Computed values

crystal & space group & case & method & remark & result \\
\hline
hexagonal hafnium metal & P6_3/mmc, no. 194 & In on Hf's site at the I2 stacking fault on (0001) & DFT-r2SCAN & not checked against measurements & segregation energy at the site closest to the fault plane (negative = bound) -0.394 eV \\
amorphous 10:1:1 indium-gallium-zinc oxide & - & O atom (bonded to 3 In and 1 Ga; 3.12 Å from the defect) at an O vacancy holding one H (charge -1; as H on metal; the missing O was bonded to 2 In and 1 Ga; nearest metals Ga at 2.0 Å, In at 2.7 Å, In at 3.0 Å, In at 3.1 Å and In at 3.4 Å) & DFT-r2SCAN & not checked against measurements; a learned potential made the glass; it may ionize in a larger cell; metals trap two of the electrons, and in HSE06 such forms are almost never as stable as charge +1; includes a lasting rearrangement of the glass; without the cell's charged background, about 0.2 eV higher per unit of positive charge; with the core hole its sign may differ & initial-state ΔBE(O 1s) vs. the O mean in the defect-free film 0.42 eV; initial-state O 1s core-level binding energy shift relative to the same atom in the defect-free structure 0.20 eV \\
amorphous 1:3:2 indium-gallium-zinc oxide & - & Ga atom (bonded to 4 O; 3.24 Å from the defect) at an O vacancy holding one H (charge -1; as H on metal; the missing O was bonded to 1 In, 1 Ga and 1 Zn; nearest metals Zn at 1.5 Å, Ga at 1.6 Å, In at 2.4 Å, Ga at 3.1 Å and Zn at 3.3 Å) & DFT-r2SCAN & such values missed their lab check; a learned potential made the glass; the structure isn't a minimum in HSE06; metals trap two of the electrons, and in HSE06 such forms are almost never as stable as charge +1 & nuclear quadrupole coupling constant C_Q of ⁷¹Ga -19.8 MHz; quadrupolar asymmetry 0.71 \\
otherwise H-covered 4H-SiC(000-1) with bilayer steps & - & reaction SiH3* + H* → SiH2* + H2(g) (elimination from an adsorbed fragment; the group's H leaves with the other site's H, and its Si atom bonds to that site) at an atom of a step's edge and a top atom bonded to it (Si-SiH3 and C-H), 2.62 nm² cell & r2SCAN+rVV10 & - & Si-C internuclear distance across the new bond in the optimized product structure 1.89 angstrom \\
B substituting for Si at the coincidence interface of C54 TiSi2(001) with Ti-terminated TiN(111) & - & 1 solute atom/1.38 nm², supercell matching 7:19 surface cells, rotation θ = 4.2°, ε(TiN) = -3.1%, -3.6%, with a < b < c & DFT-PBEsol & not checked against measurements; an idealized interface, with no sites tried inside the TiN; the host has moments that may be an artifact; the interface was relaxed in a higher electronic state; the solute relaxes over 1 Å off that site & energy change on moving the solute from a substitutional site in bulk TiSi2 to the most stable segregation site -0.85 eV \\
hydrogenated amorphous silicon carbide (a-SiC:H, 42 at.% H, Si40C44H60 cell) & - & reaction Si-CH3 + HF → Si-F + CH4 of one molecule with one Si-CH3 bond, at one 1.89 Å bond picked for a low product, with the attacked Si bonded to 4 C, and the leaving C to 3 H and 1 Si at angles of 104°, 109° and 122° to the bond & rev-vdW-DF2 on r2SCAN+rVV10 geometries & barely checked against measurements; the glass is a bond-switching model; probably about 0.2 eV too low, to judge by coupled cluster on molecules & energy of the transition state with respect to the separated reactants (free molecule and glass) 1.42 eV; ΔE‡ relative to the molecule's lowest minimum beside the bond 1.80 eV \\
amorphous gallium-zinc oxide (2:1 Ga:Zn) & - & O atom (bonded to 2 Ga and 1 Zn; 1.59 Å from the defect) at interstitial H (charge +1; as a hydroxyl; nearest metals Zn at 2.2 Å, Zn at 2.4 Å, Zn at 2.5 Å, Ga at 2.7 Å and Zn at 2.9 Å) & DFT-r2SCAN & not checked against measurements; a learned potential made the glass; without the cell's charged background, about 0.2 eV higher per unit of positive charge; with the core hole its sign may differ & initial-state ΔBE(O 1s) vs. the O mean in the defect-free film -0.11 eV; initial-state O 1s core-level binding energy shift relative to the same atom in the defect-free structure 0.47 eV \\
amorphous Si46N32C26H28 (SiCN:H, [H] = 21 at.%) & - & one H2 molecule, at rest in the lowest-energy site of one cell, centered 2.42 Å from the nearest atom of the pristine glass, shortest H–H contact 2.38 Å & r2SCAN+rVV10 & the glass is a bond-switching model; for the intact gas, which may also react with the glass & ω_harm of the guest (highest mode, fixed host) 4330 cm⁻¹; 2nd highest harmonic frequency of the guest (host atoms fixed) 270 cm⁻¹; rigid-host harmonic frequency ω of guest mode 3 (in descending order of frequency) 210 cm⁻¹; harmonic vibrational frequency of the guest's 4th highest mode with the glass atoms frozen 150 cm⁻¹; harmonic vibrational frequency of the guest's 5th highest mode with the glass atoms frozen 120 cm⁻¹ \\
polar orthorhombic (Pca21) HfO2 with La on 6.25% of the cation sites and compensating vacancies on 1.56% of the O sites & - & (111) film at -1% biaxial strain, one quasi-random Hf30La2O63 cell & DFT-r2SCAN & not checked against measurements & average clamped static dielectric constant 22.2; static relative permittivity εr along the film normal at constant strain 23.6; one third of the trace of the optical dielectric tensor 4.69; εa at fixed strain (static, long axis) 20.4; clamped static relative permittivity along b 23.3; κ along the polar axis c (static, fixed strain) 23.0 \\
beta-trisilicon tetranitride & - & B(Si)–H(i) pair, charge -1, spin 1/2, about C1 symmetry, nucleus: N with 1 B at 1.62 Å and 2 Si at 1.73 Å, 2.35 Å from the atom with the most spin & DFT-HSE06 & this charge is never the stable one & smallest-magnitude principal value of the ¹⁴N hyperfine tensor 2.87 MHz; intermediate-magnitude principal value of the ¹⁴N hyperfine tensor 2.91 MHz; ¹⁴N hyperfine A-tensor eigenvalue with the largest absolute value 14.9 MHz; core-polarization contribution to the ¹⁴N isotropic hyperfine coupling constant -3.78 MHz \\
an isolated pair of neutral Zr atoms & - & lowest electronic state found, relative to the separate atoms & scalar-relativistic ωB97M-V & not checked against measurements & pair potential V(r) at r = 1.4 Å 29.85 eV; pair potential V(r) at r = 1.5 Å 17.31 eV; pair potential V(r) at r = 1.6 Å 9.240 eV; pair potential V(r) at r = 1.8 Å 1.219 eV; pair potential V(r) at r = 2 Å -1.430 eV; pair potential V(r) at r = 2.2 Å -1.956 eV \\
amorphous SiO2 surface bearing 4.1 OH groups per nm² & - & reaction O-H* + MoOCl4 → O-MoOCl3* + HCl at a full inhibitor layer of bis(dimethylamino)dimethylsilane (bound by SiMe2(NMe2)2 + H* → SiC4H12N* + C2H7N; 2.1 per nm²), lateral cell area: 1.45 nm² & optB88-vdW//r2SCAN+rVV10 & not checked against measurements; one patch of a glass that a learned potential made; the slab has a lower form & ETS relative to the separated reactants 0.32 eV; ΔETS = ETS(with inhibitor) − ETS(without inhibitor), best site on each surface 0.74 eV; adsorbed-product state energy with respect to the isolated reactants 0.13 eV; net reaction energy with reactants and products at infinite separation -0.01 eV \\
amorphous 1:3:6 indium-gallium-zinc oxide & - & Zn atom (neighbours O at 1.93, 1.98, 2.01 and 2.33 Å; nearest metal Zn at 2.73 Å; 3.74 Å from the defect) at an O vacancy (charge +1; the missing O was bonded to 2 Ga and 1 Zn; nearest metals Ga at 1.7 Å, Zn at 2.6 Å, Zn at 3.1 Å, Ga at 3.2 Å and Zn at 3.5 Å) & DFT-r2SCAN & a learned potential made the glass; this form is never the stable one in HSE06 & s-channel spin population in the atom's projector augmented-wave sphere 0.003 electrons; l = 1 projected spin population in the atom's PAW augmentation sphere 0.000 electrons; on-site d spin population (PAW sphere) 0.000 electrons \\
NO adsorbed on Si(111)-(1×1)-H with monolayer H termination of the top Si atoms & - & coverage 0.87 per nm², reacted: its N on 2 Si, inserted into a surface bond, and in the surface 1 Si-Si bond opened & r2SCAN+rVV10 & not checked against measurements; other products may be lower & reactive adsorption energy relative to the gas-phase molecule (negative = exothermic) -0.45 eV \\
interstitial O near the interface of amorphous HfO2 on amorphous In3GaZn2O8 & - & 1.8 Å into the amorphous In3GaZn2O8 from interface 1, bonded to 1 Hf + 1 O at charge +2, bonded to 1 Hf + 2 Zn at charge -2 & DFT-HSE06 & one site in one model; a metastable level; the glass itself may hold the carrier; its depth differs with its charge; this method missed its lab check & defect level (+1/0) above EV of a-HfO2 0.83 eV; energy from the +1/0 transition level up to the amorphous HfO2 CBM 4.72 eV; defect level (0/-1) above EV of a-In3GaZn2O8 2.02 eV; energy from the 0/-1 transition level up to the amorphous In3GaZn2O8 CBM 0.24 eV; defect level (0/-1) above EV of a-HfO2 2.36 eV; energy from the 0/-1 transition level up to the amorphous HfO2 CBM 3.19 eV \\
cleavage of the Zr–O bond of Zr(OH)3–OSi(OH)3, a molecular model of zirconium silicate, by H2O2 in aqueous solution with retention of the O–O linkage & - & microsolvated by 3 extra waters, 1 mol/L etchant, metal binds the entering ligand first & B3LYP-D4/C-PCM & this method missed its lab check; the metal has fewer neighbors than in many solids, so may react far more easily than its film; the metal may hold too few waters; ωB97M-V's barriers on metals are below measured ones; forms with a further bridge, which can be much lower, were left out & Gibbs free energy increase at 25 °C between the two points that define the ωB97M-V barrier 21.1 kJ/mol \\
gas-phase ion-pair formation e⁻ + PEt3 → PEt2⁻ + C2H5⁺ + e⁻ & - & - & CCSD(T)//ωB97X-D3(BJ) & not checked against measurements & thermodynamic energy threshold E_thr at 0 K 10.30 eV \\
missing O atom with S added, near the boundary of amorphous Al2O3 on amorphous InGa3Zn2O8 & - & 0.7 Å into the a-Al2O3 from interface 1 & HISS & one site in one model; includes a wider rearrangement of the stack; an unsure charge correction; its depth differs with its charge; the same calculation in HSE06 missed its lab check & defect level (+4/+3) above EV of a-InGa3Zn2O8 1.32 eV; defect level (+3/+2) above EV of a-InGa3Zn2O8 1.68 eV \\
amorphous indium-zinc oxide (1:5 In:Zn) & - & Zn atom (bonded to 4 O; 3.41 Å from the defect) at an O vacancy holding one H (charge +1; as H on metal; the missing O was bonded to 4 Zn; nearest metals Zn at 2.0 Å, Zn at 2.1 Å, Zn at 2.2 Å, Zn at 2.6 Å and Zn at 3.6 Å) & HSE06 on r2SCAN geometries & such values missed their lab check; a learned potential made the glass; includes a lasting rearrangement of the glass; the sign means little, as η is near 1 & C_Q(⁶⁷Zn) 16.2 MHz \\
TiN(111) covered by 2/3 ML O + 1/3 ML OH, both on the N sites that continue the bulk lattice & - & N atom (in C6H19N2Si, which has no bond to the surface; bonded to 2 C and Si) of reacted SiMe2(NMe2)2 (turned into C6H19N2Si (with H from the slab, with no bond to the surface)), areal coverage of 1.08 per square nanometer & PBEsol ΔSCF on r2SCAN+rVV10 geometries & not checked against measurements; an idealized termination; other products may be lower; the hole is probably overscreened in this small cell; a charge-transfer final state, so the main line may lie higher & vacuum-referenced N 1s binding-energy shift (work function of the adsorbate-free surface added) vs. gas-phase SiMe2(NMe2)2 (N bonded to 2 C and Si) 0.50 eV \\
CH2CH* → CH2C* + H* on the Si-terminated NiSi2(111) surface & - & - & rev-vdW-DF2 & - & stretched C-H bond length in the TS geometry (bond breaking) 1.79 angstrom; TS imaginary mode frequency with a frozen slab (absolute value) 924 cm⁻¹; net charge on the adsorbate at the saddle point (Bader partitioning) -1.77 e; ZPE(TS) − ZPE(reactant state) -0.16 eV \\
single Pd atom on free-standing monolayer 1H-MoS2 with one S of the top layer substituted by O & - & binding site reached from above, in-plane periodic sheet, 81 atoms per cell excluding the adatom & r2SCAN+rVV10 & - & highest occupied eigenvalue aligned to the electrostatic vacuum potential on the atom's side -5.69 eV; lowest unoccupied level relative to vacuum on the atom side -4.26 eV \\
bare Mo(110) & - & Ti atom (in ClTi; bonded to Cl, and to 4 Mo of the surface) of the adsorbed product of the step TiCl2* → TiCl* + Cl* (earlier: TiCl4 dissociates at its bond to Cl, then the fragment gives Cl to the face), coverage 0.89 per nm² & r2SCAN ΔSCF on r2SCAN+rVV10 geometries & not checked against measurements; the product may have lower forms; less sure for a transition metal in a compound & ΔBE(Ti 2p3/2) vs. Ti bonded to 4 Cl in gas-phase TiCl4, after adding the work function Φ of the adsorbate-free surface -6.46 eV; initial-state (IS) shift of the Ti 2p3/2 core-electron binding energy from that of Ti attached to 4 Cl in gaseous TiCl4, corrected by adding the adsorbate-free surface's work function -2.70 eV; final-state (FS) term of the Ti 2p3/2 CLS (ref. Ti bound to 4 Cl in TiCl4 gas, adsorbate-free surface WF added) -3.76 eV \\
antipolar orthorhombic (Pbca) ZrO2 with Ga on 6.25% of the cation sites and F on 3.12% of the anion sites & - & stress-free, one quasi-random Zr30Ga2O62F2 cell & DFT-r2SCAN & not checked against measurements & shortest pseudocubic lattice parameter 5.030 angstrom; intermediate pseudocubic lattice parameter 5.095 angstrom; largest of the three pseudocubic cell lengths 5.256 angstrom \\
TiN(001)/a-SiO2/TiN(001) stack with 1.7 extra O atoms per nm² & - & mean line of the regular N atoms inside the electrode in a stack & r2SCAN ΔSCF & one small model of the interface & N 1s core-electron binding energy (CEBE) from the Fermi level, with one-line calibration to experiment 397.22 eV \\
amorphous gallium-zinc oxide (1:5 Ga:Zn) & - & O atom (bonded to 4 Zn; 2.74 Å from the defect) at interstitial H (charge +1; as a hydroxyl; nearest metals Zn at 2.4 Å, Zn at 2.4 Å, Zn at 2.6 Å, Zn at 2.8 Å and Zn at 2.8 Å) & DFT-r2SCAN & not checked against measurements; a learned potential made the glass; includes a lasting rearrangement of the glass; without the cell's charged background, about 0.2 eV higher per unit of positive charge; with the core hole its sign may differ & initial-state ΔBE(O 1s) vs. the O mean in the defect-free film 0.03 eV; initial-state O 1s core-level binding energy shift relative to the same atom in the defect-free structure -0.03 eV \\
W (110), bare & - & reaction Ru(EtCp)2 → C14H17Ru* + H* (by C-H scission; Ru(EtCp)2 = bis(ethylcyclopentadienyl)ruthenium) at a full inhibitor layer of 3-hexyne (bound by hexyne → C6H9* + ½ H2; 3.4 per nm²), supercell area 1.48 nm², p_gas = 10 Pa & transition-state theory on optB88-vdW//r2SCAN+rVV10 & not checked against measurements; an unconfirmed saddle; assumes that the H is carried off; with estimated vibrations & common logarithm of the net per-site reaction rate in s⁻¹ at 150 °C, competition from other reactions ignored -13.6; common logarithm of the net per-site reaction rate in s⁻¹ at 250 °C, competition from other reactions ignored -11.3; common logarithm of the net per-site reaction rate in s⁻¹ at 350 °C, competition from other reactions ignored -9.8 \\
InP (F-43m) at 6.25% Te occupancy of the P site (1.2×10²¹ Te atoms per cm³) & - & periodic impurity array (q = 0), undoped r2SCAN+rVV10 latt. params., w/o SOC & HSE06 on r2SCAN geometries & this method missed its lab check & calculated bandgap shift of the undoped host with the same number of added electrons and a uniform compensating background -0.054 eV \\
reaction in which H2O2 in water oxidizes the germanium–tin bond of the GeSn model cluster GeH2(OH)-SnH3 & - & 3 additional explicit water molecules, 1 M etchant, single-step oxidation & PBE0-D3(BJ)/SMD//B3LYP-D4 & this method missed its lab check; B3LYP-D4 and ωB97M-V disagree, so the saddle may be misplaced & Gibbs free energy barrier at 25 °C (largest rise from the reactants or any preceding minimum) 126.4 kJ/mol; log10 of the per-bond transition state theory rate in s⁻¹ at 25 °C in 1 M etchant -9.3 \\
reaction IrCp(CO)2* + O* → Ir(cyclo[CCHCHCHCH])(CO)2* + OH* on Ir(211) & - & - & harmonic transition-state theory on r2SCAN+rVV10//rev-vdW-DF2 & the same calculation in rev-vdW-DF2 missed its lab check on barriers; a pose with a barely broken bond is lower & log10 of the site-normalized forward rate constant in s⁻¹ at unit coverages, 200 °C -9.0; log10 of the site-normalized forward rate constant in s⁻¹ at unit coverages, 300 °C -5.2; log10 of the site-normalized forward rate constant in s⁻¹ at unit coverages, 400 °C -2.4 \\
the gas-phase dissociative electron attachment e⁻ + SnCl3(NC4H8) → SnCl2(NC4H8) + Cl⁻ & - & ligand: pyrrolidino & PBE0-D3(BJ)//ωB97X-D3(BJ) & not checked against measurements & thermodynamic energy threshold E_thr at 0 K -0.45 eV \\
gaseous Mo(NtBu)2Me2 & - & name: bis(tert-butylimido)dimethylmolybdenum & binary-encounter-Bethe (BEB) theory on Hartree-Fock orbitals with an ωB97M-V threshold & not checked against measurements; Hartree-Fock's electronic state may differ from DFT's & total cross section for ionization by electron impact at 10 eV 0.329 Å²; total cross section for ionization by electron impact at 12 eV 1.17 Å²; total cross section for ionization by electron impact at 15 eV 3.86 Å²; total cross section for ionization by electron impact at 20 eV 11.7 Å²; total cross section for ionization by electron impact at 30 eV 23.2 Å²; total cross section for ionization by electron impact at 50 eV 32.9 Å² \\